Calculated properties

With DFT-HSE06, we obtain for C₂₂H₃₀N₂O₁₂ (P1̄, no. 2) a computed bandgap energy of 3.9 eV.

Calculations on Na₃SmSc₂Te₆ (C2/m, no. 12) with DFT-HSE06 (remark: 4f levels left out) yield a computed bandgap energy of 1.5 eV.

With DFT-HSE06, we obtain for Ni₃Pt₄ (R3, no. 146) a computed bandgap energy of 0.0 eV.

With DFT-HSE06, we obtain for scheelite-type LiEuF₄ a computed bandgap energy of 5.4 eV.